Computed values

2H-gallium(III) arsenide, at 0.5 GPa; PBE; lowest ω_opt(Γ) (< 0 if imaginary): 54.32 cm-1
SnO (stannous oxide) (No. 31), +1% uniaxial strain along [001], other dimensions held; PET-OMat-S+D3(BJ) (machine-learned potential); lowest ω_opt(Γ) (< 0 if imaginary): 97.29 cm-1
BAlP2 (No. 160); PBEsol; lowest ω_opt(Γ) (< 0 if imaginary): 127.9 cm-1; average high-frequency dielectric constant: 9.983; long-wavelength refractive index n_∞ averaged over polarisation directions: 3.160
In2AsAl2N5 (No. 160); PET-OMat-S (machine-learned potential); lowest ω_opt(Γ) (< 0 if imaginary): 59.48 cm-1